DFT results

When V<sub>2</sub>Ca<sub>2</sub>SrO<sub>8</sub> (R-3m) is calculated with r2SCAN, the basal-plane hole effective mass is 1.9 m₀ and the c-axis hole effective mass is 12 m₀.
When KAgS (Pnma) is calculated with r2SCAN+rVV10, the effective mass of holes in the b direction is 0.40 m₀ and the c-axis hole effective mass is 7.6 m₀.
We ran r2SCAN+rVV10 on C12H19N3O3 (P21) and found that its effective mass of holes in the b direction is 4.2 m₀ and its effective hole mass along a direction tilted 9° from the normal to the b–c plane is 34 m₀.
We ran r2SCAN on AcPO<sub>4</sub> (P2<sub>1</sub>/c) and found that its effective mass of holes in the b direction is 3.2 m₀, its m<sub>h</sub>* (7° from c*) is 4.9 m₀ and its effective mass of holes at 7° to the a-axis is 6.6 m₀.
We ran r2SCAN+U on FeNiSi<sub>2</sub>O<sub>6</sub> (C2/c) and found that its c-axis hole effective mass is 35 m₀.
We ran r2SCAN on BeCaF<sub>4</sub> (I4<sub>1</sub>/a) and found that its basal-plane hole effective mass is 8.6 m₀ and its c-axis hole effective mass is 14 m₀.
When WNa<sub>3</sub>O<sub>4</sub>Cl (P4/nmm) is calculated with r2SCAN, the basal-plane hole effective mass is 44 m₀ and the c-axis hole effective mass is 7.9 m₀.
When C<sub>8</sub>H<sub>16</sub>F<sub>4</sub>O<sub>2</sub>Te (P-1) is calculated with r2SCAN+rVV10, the m<sub>h</sub>* (18° from c*) is 2.1 m₀, the effective hole mass along a direction 17 degrees from the crystallographic b axis is 3.9 m₀ and the effective mass of holes at 15° to the a-axis is 11 m₀.
When Bi<sub>10</sub>O<sub>24</sub>Se<sub>3</sub> (C2) is calculated with r2SCAN, the effective hole mass along a direction tilted 7° from the normal to the b–c plane is 2.5 m₀, the hole effective mass at 7° from the c axis is 14 m₀ and the effective mass of holes in the b direction is 21 m₀.
We ran r2SCAN+rVV10 on C17H15CdNO6 (#15) and found that its effective mass of holes at 5° to the a-axis is 8.1 m₀.
We ran r2SCAN+U on InUI6 (R-3) and found that its basal-plane hole effective mass is 20 m₀ and its c-axis hole effective mass is 8.1 m₀.
When Bi<sub>2</sub>Na<sub>2</sub>Rb<sub>3</sub>Fr (P3m1) is calculated with r2SCAN+rVV10, the basal-plane hole effective mass is 2.3 m₀ and the c-axis hole effective mass is 2.7 m₀.
We ran r2SCAN+U on Na2Sc2VO6 (C2/m) and found that its hole eff. mass (7° from [101]) is 5.6 m₀, its effective mass of holes in the b direction is 12 m₀ and its hole eff. mass (3° from [10−1]) is 26 m₀.
When K<sub>2</sub>PtS<sub>6</sub>H<sub>6</sub> (P-3) is calculated with r2SCAN+rVV10, the basal-plane hole effective mass is 9.9 m₀ and the c-axis hole effective mass is 7.8 m₀.
When WKCl<sub>6</sub> (C2/c) is calculated with r2SCAN+U+rVV10, the effective mass of holes in the b direction is 4.5 m₀, the hole eff. mass (4° from [101]) is 12 m₀ and the hole eff. mass (5° from [10−1]) is 18 m₀.
We ran r2SCAN+rVV10 on C40H24S2 (P-1) and found that its effective hole mass along a direction 3 degrees from the crystallographic b axis is 0.65 m₀ and its effective mass of holes at 22° to the a-axis is 29 m₀.